Computed values

Compound & Space group & Case & Functional & Remark & Result \\
\hline
PtS & #131 & biaxial ε$_∥$ = +1.5%, (001) plane & GFN1-xTB (tight binding) & doubtful: it relaxed to a cell whose proportions differ from the given one's by over 8% & lowest optical-branch frequency at the BZ center (negative for an imaginary mode) 76.62 1/cm \\
CsMg$_3$ZnPAs$_2$ & #25 & - & DFT (PBEsol) & - & lowest optical-branch frequency at the BZ center (negative for an imaginary mode) 31.83 1/cm; E$_{onset}$ (α = 10 μm⁻¹) 2.232 eV; reflectivity R(λ = 589 nm) 33.46 %; optical constant n at 589 nm 3.704; extinction coefficient k at 589 nm 0.371; optical constant n at 193 nm 0.988 \\
BaRh3Ge2 & P6/mmm & - & PET-OMAD-S (machine-learned potential) & - & lowest optical-branch frequency at the BZ center (negative for an imaginary mode) 55.72 1/cm \\
C$_{16}$H$_6$Cl$_2$N$_4$ & #14 & 2 GPa & rVV10 & - & lowest optical-branch frequency at the BZ center (negative for an imaginary mode) 26.68 1/cm \\
In5N4P & I-4m2 & - & MACE-MPA-0 (machine-learned potential) & - & lowest optical-branch frequency at the BZ center (negative for an imaginary mode) 48.11 1/cm \\
galena (PbS) & - & biaxial ε$_∥$ = +0.5%, (110) plane & PET-MAD-S 1.6 (machine-learned potential) & - & lowest optical-branch frequency at the BZ center (negative for an imaginary mode) 64.46 1/cm \\
Cu$_3$VSSe$_3$ & #160 & - & PET-OMat-S+D3(BJ) (machine-learned potential) & - & lowest optical-branch frequency at the BZ center (negative for an imaginary mode) 70.73 1/cm \\
HfTiNbPb & #99 & - & HSE12 & - & lowest optical-branch frequency at the BZ center (negative for an imaginary mode) 100.2 1/cm \\
ordered Mg$_{0.25}$Hg$_{0.5}$Zn$_{0.25}$Te & #25 & - & DFT (PBEsol) & - & lowest optical-branch frequency at the BZ center (negative for an imaginary mode) 23.67 1/cm \\
ordered ZrS$_{1.5}$Se$_{0.5}$ & #6 & - & rev-vdW-DF2 & - & lowest optical-branch frequency at the BZ center (negative for an imaginary mode) 68.96 1/cm \\
PbSrAsSbO$_6$ & #216 & - & MACE-MPA-0 (machine-learned potential) & - & lowest optical-branch frequency at the BZ center (negative for an imaginary mode) -156.7 1/cm \\
Cu$_2$HgSiSTe$_3$ & #8 & - & DFT (PBEsol) & - & lowest optical-branch frequency at the BZ center (negative for an imaginary mode) 31.11 1/cm \\
Fe$_5$Ga$_2$Sn & #139 & - & MACE-MPA-0 (machine-learned potential) & doubtful: it relaxed to a cell whose proportions differ from the given one's by over 8% & lowest optical-branch frequency at the BZ center (negative for an imaginary mode) 81.13 1/cm \\
Y$_2$TiAg$_6$ & #191 & - & MACE-MPA-0 (machine-learned potential) & - & lowest optical-branch frequency at the BZ center (negative for an imaginary mode) 50.99 1/cm \\
LaAuGa$_6$ & #123 & - & PET-OMAD-S (machine-learned potential) & - & lowest optical-branch frequency at the BZ center (negative for an imaginary mode) 30.53 1/cm \\
TiPt2 & I41/amd & - & MACE-MPA-0 (machine-learned potential) & - & lowest optical-branch frequency at the BZ center (negative for an imaginary mode) 53.15 1/cm \\
CoCu & #166 & - & PET-OMat-S (machine-learned potential) & - & lowest optical-branch frequency at the BZ center (negative for an imaginary mode) 126.7 1/cm \\
C$_2$H$_4$N$_2$S$_2$ & #14 & 4 GPa & PET-OMat-S+D3(BJ) (machine-learned potential) & - & lowest optical-branch frequency at the BZ center (negative for an imaginary mode) 96.29 1/cm \\
FeIrMnGa & #216 & - & SevenNet-0 (machine-learned potential) & - & lowest optical-branch frequency at the BZ center (negative for an imaginary mode) 119.9 1/cm \\
Ca2ZnIn2 & C2/m & - & DFT (PBEsol) & - & lowest optical-branch frequency at the BZ center (negative for an imaginary mode) 53.13 1/cm \\
C$_2$N$_2$O$_6$S$_2$ & #15 & 6 GPa & r2SCAN+D3(BJ) & - & lowest optical-branch frequency at the BZ center (negative for an imaginary mode) 83.17 1/cm \\
GeSi5 & P-3m1 & -1% uniaxial strain along [0001] & Tersoff (force field) & - & lowest optical-branch frequency at the BZ center (negative for an imaginary mode) 63.04 1/cm \\
Rh2Pt2Ni3Al7 & P4/mmm & - & MACE-MPA-0 (machine-learned potential) & - & lowest optical-branch frequency at the BZ center (negative for an imaginary mode) 43.40 1/cm \\
Mn5Ge & R32 & - & MACE-MPA-0 (machine-learned potential) & not the ground state & lowest optical-branch frequency at the BZ center (negative for an imaginary mode) 76.76 1/cm \\